Q: What does r2SCAN+rVV10 give for orthorhombic TiClI$_{2}$ (Ama2) (remark: doubtful: the cell's symmetry or starting geometry may have kept it from a lower structure)?
A: The electronic density of states near the Fermi level (within about 0.4 eV) is 0.464 states/eV per atom, the near-E$_{F}$ spin polarization is 93.12 % and the maximum site-projected spin moment is 0.884 Bohr magnetons.

Q: What does AM05 give for Na substituting for Ta in α-Ta2C (P-3m1) (1 in 18)?
A: The electronic density of states near the Fermi level (within about 0.4 eV) is 0.394 states/eV per atom.

Task: estimate the r2SCAN meta-GGA result for orthorhombic W$_{2}$Ru$_{2}$CoPdSi$_{6}$ (Fmm2).
Answer: electronic density of states near the Fermi level (within about 0.4 eV) 0.342 states/eV per atom and mixing enthalpy with respect to Pmm2 WRuCoSi$_{3}$ and Pmm2 WRuPdSi$_{3}$ -11.49 meV/atom

Q: What does HSE06 hybrid DFT give for hexagonal Ta$_{3}$W$_{2}$N$_{5}$ (P-6m2)?
A: The electronic density of states near the Fermi level (within about 0.4 eV) is 0.317 states/eV per atom.

Q: What does HSE06 hybrid DFT give for rhombohedral Ta$_{5}$W$_{3}$ (R32)?
A: The electronic density of states near the Fermi level (within about 0.4 eV) is 0.704 states/eV per atom.

Task: estimate the rev-vdW-DF2 result for trigonal CaPtP (P-3m1) (remark: doubtful).
Answer: electronic density of states near the Fermi level (within about 0.4 eV) 0.507 states/eV per atom

Q: What does DFT (PBEsol) give for neutral Co on the Ca site in cubic CaLaCo$_{4}$ (F-43m) (24-atom supercell)?
A: The electronic density of states near the Fermi level (within about 0.4 eV) is 1.401 states/eV per atom, the near-E$_{F}$ spin polarization is -62.84 %, the M$_{tot}$ per cell is 17.63 Bohr magnetons and the maximum site-projected spin moment is 1.770 Bohr magnetons.

Task: estimate the DFT (PBEsol) result for monoclinic Ba$_{2}$CaFeSe$_{6}$ (C2/m).
Answer: electronic density of states near the Fermi level (within about 0.4 eV) 0.356 states/eV per atom, near-E$_{F}$ spin polarization -58.69 % and maximum site-projected spin moment 2.949 Bohr magnetons

Q: What does LDA (VWN) give for monoclinic CaRu$_{2}$Ga$_{5}$ (C2/m)?
A: The electronic density of states near the Fermi level (within about 0.4 eV) is 0.478 states/eV per atom.

Q: What does DFT (PBEsol) give for a neutral Al vacancy in ScV2AlO6 (R3) (40-atom cell)?
A: The electronic density of states near the Fermi level (within about 0.4 eV) is 0.389 states/eV per atom, the near-E$_{F}$ spin polarization is 93.56 %, the M$_{tot}$ per cell is 13 Bohr magnetons and the maximum site-projected spin moment is 1.429 Bohr magnetons.

Q: What does HSEsol give for Ca4Mg3 (R-3)?
A: The electronic density of states near the Fermi level (within about 0.4 eV) is 0.715 states/eV per atom.

Q: What does HISS give for vanadium-site Mo in A15 V$_{3}$Sn (doped with 16.7% molybdenum)?
A: The electronic density of states near the Fermi level (within about 0.4 eV) is 0.557 states/eV per atom.

Task: estimate the DFT (PBEsol) result for Ni substituting for Co in TiCo (Pm-3m) (1 in 16).
Answer: electronic density of states near the Fermi level (within about 0.4 eV) 1.141 states/eV per atom, near-E$_{F}$ spin polarization 10.46 %, M$_{tot}$ per cell 9.851 Bohr magnetons and maximum site-projected spin moment 0.766 Bohr magnetons

Task: estimate the r2SCAN meta-GGA result for trigonal ScMo$_{3}$Fe$_{8}$ (P3m1) (remark: doubtful).
Answer: electronic density of states near the Fermi level (within about 0.4 eV) 0.821 states/eV per atom, near-E$_{F}$ spin polarization 12.19 % and maximum site-projected spin moment 2.750 Bohr magnetons

Task: estimate the v2-sregTM result for P-site S in hexagonal CrP (P-6m2) (doped with 25% sulfur).
Answer: electronic density of states near the Fermi level (within about 0.4 eV) 0.563 states/eV per atom

Task: estimate the DFT (PBEsol) result for a neutral Cu-site vacancy in monoclinic CaCu$_{4}$In$_{8}$ (C2/m) (26-atom supercell).
Answer: electronic density of states near the Fermi level (within about 0.4 eV) 0.344 states/eV per atom

Q: What does BEEF-vdW give for In-site Sn in tetragonal Ba$_{2}$SrIn (P4/mmm) (doped with 25% tin)?
A: The electronic density of states near the Fermi level (within about 0.4 eV) is 1.157 states/eV per atom.

Task: estimate the HSE06 hybrid DFT result for Ge substituting for Si in CaMnRuSi2 (I-4m2) (1 in 10).
Answer: electronic density of states near the Fermi level (within about 0.4 eV) 0.324 states/eV per atom, near-E$_{F}$ spin polarization -13.96 %, M$_{tot}$ per cell 15.36 Bohr magnetons and maximum site-projected spin moment 3.745 Bohr magnetons

Q: What does r2SCAN meta-GGA give for tetragonal La$_{2}$Pt$_{3}$Ga$_{4}$Al (P-4m2)?
A: The electronic density of states near the Fermi level (within about 0.4 eV) is 0.543 states/eV per atom.

Q: What does SOGGA give for Mn-site Pb in cubic MnCo$_{2}$Al (Fm-3m) (doped with 12.5% lead)?
A: The electronic density of states near the Fermi level (within about 0.4 eV) is 0.637 states/eV per atom, the near-E$_{F}$ spin polarization is 61.30 %, the M$_{tot}$ per cell is 29.06 Bohr magnetons and the maximum site-projected spin moment is 2.759 Bohr magnetons.

Q: What does r2SCAN+rVV10 give for a neutral Co-site vacancy in tetragonal Cr$_{2}$CoB$_{2}$ (P4/mbm) (40-atom supercell)?
A: The electronic density of states near the Fermi level (within about 0.4 eV) is 0.535 states/eV per atom, the near-E$_{F}$ spin polarization is 44.93 %, the M$_{tot}$ per cell is 34.17 Bohr magnetons and the maximum site-projected spin moment is 1.744 Bohr magnetons.

Task: estimate the r2SCAN meta-GGA result for triclinic Ba$_{6}$AlGa$_{3}$Ge$_{2}$Si$_{2}$ (P1).
Answer: electronic density of states near the Fermi level (within about 0.4 eV) 0.392 states/eV per atom and mixing enthalpy with respect to C2/c Ba$_{3}$Al$_{2}$GeSi and C2/c Ba$_{3}$Ga$_{2}$GeSi -1.267 meV/atom

Task: estimate the r2SCAN meta-GGA result for a neutral Pt-site vacancy (site 3 of 4) in tetragonal Hf$_{2}$Pt$_{9}$Ga (P4/mmm) (24-atom supercell).
Answer: electronic density of states near the Fermi level (within about 0.4 eV) 0.389 states/eV per atom

Task: estimate the DFT (PBEsol) result for B-site Ga in tetragonal Sc$_{2}$FeIr$_{5}$B$_{2}$ (P4/mbm) (on 1 of 8 sublattice sites).
Answer: electronic density of states near the Fermi level (within about 0.4 eV) 0.469 states/eV per atom, near-E$_{F}$ spin polarization -7.91 %, M$_{tot}$ per cell 15.83 Bohr magnetons and maximum site-projected spin moment 3.091 Bohr magnetons